HISS predicts that a Zr–vacancy defect pair (Zr_Si–V_Si) in alpha-quartz SiO₂ (net spin moment: 1 μB for charge +1, 0 μB for charge 0) (remark: such values missed their lab check) has a reorganisation energy λ for q = +1, starting at the q = 0 equilibrium geometry of 1.77 eV, a Huang–Rhys S of the final charge state +1 after a vertical transition at the geometry of charge state 0 of 66, a ħΩ (charge +1, +1/0 configuration coordinate) of 23 meV, a reorganisation energy λ for q = 0, starting at the q = +1 equilibrium geometry of 2.08 eV, a Huang–Rhys S of the final charge state 0 after a vertical transition at the geometry of charge state +1 of 56 and a ħΩ (charge 0, +1/0 configuration coordinate) of 33 meV.
optB88-vdW//rev-vdW-DF2 gives the reaction Ni(CH2CHCH2)(Cp)* → Ni(CH2CHCH)(Cp)* + H* on Al-terminated NiAl(100) (remark: the same calculation in rev-vdW-DF2 missed its lab check; the barrier may be too low, as DFT didn't follow the whole path) a forward activation barrier from the adsorbed reactant of 0.75 eV and an ETS − E(gas-phase reactant) of -3.03 eV.
r2SCAN gives an extra Ni atom in fluorosilicate glass (SiOF) with 7% F (charge 0, mean over cells' lowest sites) (remark: this method missed its lab check; the glass is a bond-switching model) a shortest interatomic distance from Ni of 1.83 Å.
r2SCAN gives Ge on Zr's site next to Sr on Zr's site in monoclinic ZrO2 in P21/c (charge -2) a Bader charge of one O atom 1.0 Å from the defect center of -1.32 e, a Bader charge of one O atom 2.1 Å from the defect center of -1.31 e, a Bader charge of one O atom 2.3 Å from the defect center of -1.31 e, a Bader charge of one O atom 2.6 Å from the defect center of -1.35 e, a Bader charge of one Zr atom 2.9 Å from the defect center of 2.65 e and a Bader charge of one Zr atom 3.0 Å from the defect center of 2.66 e.
HSE06 gives a N–Na defect pair (N_O–Na_Mg) in B1 MgO (charge 0, spin 1, approx. C2v) a total magnesium spin population of 0.05 electrons, a total nitrogen spin population of 1.58 electrons, a total sodium spin population of 0.02 electrons and a total oxygen spin population of 0.34 electrons.
LAK on r2SCAN geometries predicts that an O atom (bonded to 3 In and 1 Ga; to 2 In and 1 Ga without the defect; 3.21 Å from the defect) at an O vacancy (charge 0; the missing O was bonded to 2 In and 1 Ga; nearest metals Ga at 1.7 Å, In at 1.9 Å, In at 2.4 Å, In at 3.0 Å and Ga at 3.1 Å) in amorphous InGaO_x (In/Ga = 2/1) (remark: such values missed their lab check; a learned potential made the glass) has a C_Q (e²qQ/h) of ¹⁷O of 2.99 MHz.
HSE06 predicts that interstitial Si near the interface of Si4O5N2 on Si(001) (bonded to 5 Si (charge +2) or 4 Si (charge -1), 1.6 Å into Si from interface 1) (remark: one site in one model; the defect moves or rebonds away from this site; this method missed its lab check) has an isotropic part of the 29Si hyperfine tensor at the atom with the largest spin, charge state +1 of -18.4 MHz.
r2SCAN+rVV10 predicts that one triplet O2 molecule in GeO₂ in the amorphous state (at one cell's bottleneck, in a ring of 7 Ge and 7 O atoms, centred 2.33 Å from the nearest atom of the undisturbed glass, closest contact O to O 2.65 Å, at the transition state) (remark: a learned potential made the glass; the search can miss sites where the gas takes an electron or reacts) has an overall charge on the molecule by Bader partitioning of -0.03 e, an on-molecule spin as a fraction of the free-molecule spin (S/S_free) of 0.99, a guest molecule bond length of 1.225 Å, a maximum atomic displacement of the glass of 0.46 Å and a strain energy of the glass network of 0.19 eV.
HSE06 on r2SCAN geometries gives an O atom (neighbours Ga at 1.85 Å (which has 4 O), Ga at 1.89 Å (4 O), Zn at 2.13 Å (2 O), Zn at 2.20 Å (5 O); 3.36 Å from the defect) at an O vacancy holding one H (charge -1; as H on metal; the missing O was bonded to 1 Ga and 3 Zn; nearest metals Zn at 1.6 Å, Zn at 2.2 Å, Zn at 2.2 Å, Ga at 2.3 Å and Zn at 3.3 Å) in amorphous GaZnO_x (Ga/Zn = 1/5) (remark: such values missed their lab check; a learned potential made the glass; it may ionize in a larger cell; metals trap two of the electrons, and in HSE06 such forms are almost never as stable as charge +1; the sign means little, as η is near 1) a C_Q (e²qQ/h) of ¹⁷O of 4.38 MHz and an asymmetry parameter of the nuclear quadrupole interaction of 0.96.
HSE06 on r2SCAN geometries gives an O atom (bonded to 1 In and 2 Ga; 2.88 Å from the defect) at an O vacancy (charge +2; the missing O was bonded to 1 In, 1 Ga and 1 Zn; nearest metals Zn at 1.7 Å, Ga at 1.9 Å, In at 2.3 Å, Ga at 3.5 Å and Ga at 3.8 Å) in amorphous indium gallium zinc oxide with an atomic ratio of In:Ga:Zn = 2:3:1 (remark: such values missed their lab check; a learned potential made the glass) a C_Q (e²qQ/h) of ¹⁷O of 5.31 MHz.
PBEsol gives Mg diffusion along the coincidence interface of Al(111) with Ti-terminated TiN(111) (matched at 13:12 surface cells, rotated by 16.1°, TiN strained by -1.7% and -1.7%) (remark: the same calculation in r2SCAN missed its lab check; an idealized interface) a migration barrier of the Mg_Al–V_Al complex in the [-101] direction of 0.72 eV and a migration barrier of the Mg_Al–V_Al complex in the [1-21] direction of 0.72 eV.
r2SCAN gives a Ge–Li defect pair (Ge_Ga–Li_Ga) in wurtzite GaN in #186 (charge -1, atom: N with 1 Ge at 1.82 Å, 2 Ga at 1.92 Å and 1 Li at 2.09 Å, 1.8 Å from the defect) a N Bader charge q (ground state) of -1.64 e and a Δq_Bader(N) relative to the pristine bulk of -0.03 e.